Computed values

Formula	Space group	System	Method	Remark	Result
Mo(C2H4)F5* on Mo(110)	-	-	rev-vdW-DF2	some starts fell apart, so it may be short-lived	net atoms-in-molecules (AIM) charge of the adsorbate -1.99 e; work function change upon adsorption at one adsorbate per 1.12 nm² 0.75 eV; highest harmonic vibrational frequency of the adsorbate 2937 cm-1
rock-salt AlN with 12.5% Hf substitution and 4.17% compensating cation vacancies (both per cation site)	-	zero external stress, random alloy modelled by one Al40Hf6N48 SQS	r2SCAN+rVV10	not checked against measurements	a-axis lattice constant 4.127 Å
Ru	P63/mmc	randomly placed interstitial B atoms, 3.1 per 100 lattice sites	r2SCAN on PBEsol geometries	-	N(EF) 0.80 states/(eV atom)
SiH3⁺ + SeH + 2e⁻ fragmentation channel of gas-phase SeH(SiH3) under electron impact	-	-	r2SCAN-D4//ωB97X-D3(BJ)	not checked against measurements	0 K thermochemical threshold energy 11.45 eV
the gas-phase protolysis Pt(CH3)3Cp + HCOOH → Pt(HCOO)(CH3)2Cp + CH4	-	-	transition-state theory with Eckart tunneling on r2SCAN-D4//ωB97X-D3(BJ)	the same calculation in ωB97M-V missed its lab check on rates	decadic logarithm of the reaction rate constant in cm³ per molecule per second at 100 °C in the high-pressure limit -28.4; decadic logarithm of the reaction rate constant in cm³ per molecule per second at 200 °C in the high-pressure limit -25.8; decadic logarithm of the reaction rate constant in cm³ per molecule per second at 300 °C in the high-pressure limit -24.0; decadic logarithm of the reaction rate constant in cm³ per molecule per second at 400 °C in the high-pressure limit -22.7
surface reaction CH2C(O)CHC(CH2)O(ads) → CH2CCHC(CH2)O(ads) + O(ads) on ScSi(010) with mixed Sc/Si termination (c < a < b)	-	-	RPBE//rev-vdW-DF2	not checked against measurements; the program warned about an electronic state	reaction energy E_rxn, non-interacting separate adsorbates 0.09 eV
a-InGaZnO4 at a low density of 4.75 g/cm³	-	In atom (bonded to 5 O; 3.57 Å from the defect) at an O vacancy (charge 0; the missing O was bonded to 2 In and 1 Ga; nearest metals Ga at 1.6 Å, In at 1.8 Å, In at 2.4 Å, Ga at 3.4 Å and In at 3.6 Å)	DFT (r2SCAN)	such values missed their lab check, which had only other elements; a learned potential made the glass	¹¹⁵In NMR quadrupolar coupling parameter C_Q 75 MHz; quadrupolar asymmetry parameter ηQ 0.61
gaseous Ir(C5Me5)(C2H4)2⁺	-	doublet, cation of: bis(ethylene)(pentamethylcyclopentadienyl)iridium	ωB97X-D3(BJ)	-	shortest Ir–C bond length (central atom to ligand) 2.166 Å; longest Ir–C distance from the central atom to a ligand 2.238 Å; C2H4-Ir-C2H4 angle 94 degrees; smallest C2H4-Ir-C5Me5 angle 130 degrees; largest C2H4-Ir-C5Me5 angle 132 degrees
ordered Hf0.5Zr0.5O2	Pc	substitutional Ga impurity at the Hf site, polar orthorhombic phase, Hf and Zr in alternate (001) planes, charge +1, spin 1, about C1 symmetry, nucleus: O with 1 Hf at 2.05 Å and 2 Zr at 2.05 to 2.17 Å, 2.77 Å from the atom with the most spin	r2SCAN on HSE06 geometries	a lower, rearranged state exists	quadrupolar coupling constant χ of oxygen-17 -1.68 MHz; ∫(ρ↑ − ρ↓) dV over the atom's Voronoi cell 0.044 electrons
H2O2 adsorption on hydroxylated hexagonal La2O3(0001), OH coverage 10.0 nm⁻²	-	intact molecule, surface coverage 0.83 nm^-2	RPBE-D3//r2SCAN+rVV10	not checked against measurements; one of several forms of this termination; the surface is metastable, as it has a lower form	adsorption energy (negative if bound) -0.91 eV
Cl-for-Co substitution at the fluorite CoSi2 Σ3 (112)[1-10] STGB	-	solute at the Co site with the most free volume, 1 atom per 1.04 nm²	DFT (r2SCAN)	not checked against measurements	E_seg relative to a substitutional site in bulk CoSi2 (negative if bound) -0.22 eV
α-cristobalite SiO2(101) with single silanols (one OH per surface Si) at 4.9 per nm²	-	reaction O-Hf(NEtMe)3* + N2H4 → O-Hf(NEtMe)2(NHNH2)* + HNEtMe (co-reactant's ligand exchange; following O-H* + Hf(NEtMe)4 → O-Hf(NEtMe)3* + HNEtMe; the grafted Hf is bonded to one O and one OH of the surface), 1.63 nm² slab cell	HSE06-D3(BJ)//r2SCAN+rVV10	r2SCAN+rVV10 missed its lab check on barriers; a barrierless path may exist; a higher saddle may lie on the way; a lower path may exist	activation barrier relative to the adsorbed state 1.33 eV; apparent barrier referenced to separated reactants 0.29 eV
Si_2O≡Si dangling bond near the interface in Si(001)/SiO2/HfO2	-	0.5 Å into the Si from interface 4, the lower (001) face of Si against SiO2, total charge 0, reaction: Si-H → bare Si + H on a nearby anion	DFT (r2SCAN)	one path at one site in one model; the end is hardly a minimum; the products have a lower arrangement; the same calculation in HSE06 missed its lab check	barrier height for the reverse reaction 0.01 eV; total-energy change from initial to final state 2.63 eV
monoclinic HfO2	P21/c	As on O's site, charge +2, spin 1/2, on the O site with 3 Hf at a mean 2.08 Å, about C1 symmetry, nucleus: O with 3 Hf at 2.03 to 2.14 Å, 2.67 Å from the atom with the most spin	DD-PBE0 on HSE06 geometries	this charge is never the stable one	a_iso(¹⁷O) -14.6 MHz; anisotropic ¹⁷O hyperfine coupling constant b (A∥ = a + 2b) -6.40 MHz; quadrupolar coupling constant χ of oxygen-17 -0.84 MHz; ∫(ρ↑ − ρ↓) dV over the atom's Voronoi cell 0.041 electrons
a-Al2O3 (7.2 OH/nm²)	-	reaction Mo(CO)6 → Mo(CO)5* + CO at a full inhibitor layer of butylamine (bound by BuNH2 + OH* → C4H10N* + H2O; 3.6 per nm²), less one molecule per cell,, lateral cell area: 1.11 nm²	r2SCAN+rVV10	not checked against measurements; an unconfirmed saddle; one patch of a glass that a learned potential made; the slab has a lower form	transition-state energy referenced to the reactants at infinite separation 0.43 eV; activation energy from the adsorbed state 1.10 eV
a-InGaZnO (In:Ga:Zn = 2:1:3)	-	O atom (of a hydroxyl; neighbours Zn at 2.01 Å (which has 4 O), Zn at 2.02 Å (4 O), Zn at 2.04 Å (4 O); H at 0.979 Å; 0.98 Å from the defect) at interstitial H (charge +1; as a hydroxyl; nearest metals Zn at 2.5 Å, Zn at 2.5 Å, In at 2.7 Å, Zn at 2.7 Å and In at 3.0 Å)	r2SCAN ΔSCF	a learned potential made the glass; without the cell's charged background, about 0.2 eV higher per unit of positive charge	EB(O 1s) − ⟨EB(O 1s, defect-free film)⟩ 2.23 eV
a-InGaZnO (In:Ga:Zn = 2:1:1)	-	O atom (bonded to 2 In and 2 Zn; to 1 In and 3 Zn without the defect; 3.00 Å from the defect) at interstitial H (charge -1; as H on metal; nearest metals Zn at 1.6 Å, Zn at 1.7 Å, In at 2.6 Å, Ga at 2.9 Å and Zn at 3.2 Å)	HSE06 on r2SCAN geometries	such values missed their lab check; a learned potential made the glass; usually not the lowest form at this charge; includes a lasting rearrangement of the glass; the sign means little, as η is near 1	oxygen-17 quadrupolar coupling C_Q -1.93 MHz
gas-phase reaction BCl2(OtBu) → BCl2(OH) + Me2C=CH2	-	-	transition-state theory on r2SCAN-D4//PBE0-D3(BJ)	not checked against measurements	log10 of the HPL rate constant k∞ in s⁻¹ at 200 °C -4.5; log10 of the HPL rate constant k∞ in s⁻¹ at 300 °C -1.2; log10 of the HPL rate constant k∞ in s⁻¹ at 400 °C 1.2
the gas-phase reaction Ir(MeCp)(chd) → Ir(chd) + MeCp	-	chd: 1,3-cyclohexadiene	r2SCAN-D4//PBE0-D3(BJ)	not checked against measurements	bond dissociation enthalpy (BDE) at 298 K 489.1 kJ/mol
a-InGaZnO (In:Ga:Zn = 3:1:1)	-	O vacancy (charge +1; the missing O was bonded to 3 In and 1 Ga; nearest metals In at 1.9 Å, Ga at 2.0 Å, In at 2.7 Å, In at 2.7 Å and In at 3.6 Å)	DFT (r2SCAN)	not checked against measurements; a learned potential made the glass; this form is never the stable one in HSE06	RMS field spread σB of the whole In, Ga and H EPR hyperfine pattern about its center of gravity 239.4 mT; second-moment width √M2 of the full In, Ga and H ESR hyperfine envelope omitting the nucleus with the largest share of M2 25.0 mT; participation ratio P of the spin distribution (~170-atom cell, whole cell = 1) 0.062
gas-phase cleavage of InH2(OH)⁺ into InH2 and OH with charge retention on OH	-	-	ωB97M-V//ωB97X-D3(BJ)	not checked against measurements	E_diss at 0 K 7.14 eV
purple gold (AuAl2)	-	-	RPBE + Boltzmann transport	the same calculation in r2SCAN missed its lab check	phonon contribution to the electrical resistivity at 295 K 6.42 uOhm cm; phonon contribution to the electrical resistivity at 373 K 8.36 uOhm cm; phonon contribution to the electrical resistivity at 673 K 15.6 uOhm cm
one gallium atom on free-standing monolayer 1H-WS2 with a vacancy of one tungsten and three of its sulfur neighbours (cut from the upper face)	-	adsorbed state reached from the upper face, periodic substrate layer of 77 atoms	HSE06+rVV10 on r2SCAN+rVV10 geometries	-	E_HOMO − E_vac (atom side) -5.45 eV; ε_LUMO relative to E_vac on the atom's side -4.69 eV
gaseous OsO4	-	name: osmium tetroxide	ωB97M-V//ωB97X-D3(BJ)	not checked against measurements	EA_ad 2.46 eV